Within PBEsol on HSE06 bands + SOC, GaBP2 (space group P-4m2, tetragonal) (remark: doubtful) is found to have a basal-plane component of the electron mobility tensor at 300 K of 989.3 cm²/(V s) and a hole mobility parallel to c at T = 300 K of 813.0 cm²/(V s). GeSi2 (space group I-4m2) was studied in PBEsol on HSE06 bands + SOC (remark: doubtful), where its basal-plane component of the electron mobility tensor at 300 K equals 1442 cm²/(V s) and its mean electron mobility transverse to the applied stress at 300 K equals 1442 cm²/(V s).